Formula & System & Method & Remark & Result \\
\hline
surface-fluorinated (-111)-oriented monoclinic HfO2 (fluorine areal density 18.3 nm⁻²) & F atom (bonded to Hf of the surface) of reacted SF4 (split into F3S (with no bond to the surface) and F (on Hf)), at a coverage of 0.76/nm² & r²SCAN ΔSCF on r²SCAN+rVV10 geometries & its lab check passed, but had no case like this; the surface is metastable, as it has a lower form; other products may be lower & F 1s core-level binding energy (CLBE, from the surface's pre-adsorption vacuum level, aligned to one measured peak) 691.49 eV \\
AlN (0001) face with adsorbed fluorine (F/top-layer Al atomic ratio = 0.75) & surface F atom (bonded to Al, and to Al of the adsorbate; 0.1 Å below the adsorbate-free surface's top heavy atom) beside intact adsorbed AlMe2Cl, at a coverage of 1.00/nm² & HSE06 ΔSCF on r²SCAN+rVV10 geometries & its lab check passed, but had no case like this; the slab has an unscreened polarization field; the slab's own field lowers the top's lines by roughly 0.55 eV against the substrate's; at best metastable, as a reacted form is lower; a bond of the surface opens & F 1s core-level binding energy (CLBE, from the surface's pre-adsorption vacuum level, aligned to one measured peak) 693.49 eV \\
GaAs(110) (clean surface) & F atom (in F3S, which has no bond to the surface; bonded to S; F-S 1.53 Å) of reacted SF6 (split into F3S (with no bond to the surface) and 3 × F (on Ga)), at a coverage of 0.74/nm² & r²SCAN ΔSCF on r²SCAN+rVV10 geometries & its lab check passed, but had no case like this; other products may be lower; less sure, as electrons probably drifted into a level that the hole pulls down; a charge-transfer final state, so the main line may lie higher & F 1s core-level binding energy (CLBE, from the surface's pre-adsorption vacuum level, aligned to one measured peak) 693.41 eV \\
adsorbate-free Al (111) facet & F atom (bonded to Al of the surface) of reacted ClF3 (split into Cl (on Al) and 3 × F (on Al)), at a coverage of 0.91/nm² & r²SCAN ΔSCF on r²SCAN+rVV10 geometries & its lab check passed, but had no case like this; other products may be lower & F 1s core-level binding energy relative to EF (calibrated against one experimental peak) 684.79 eV \\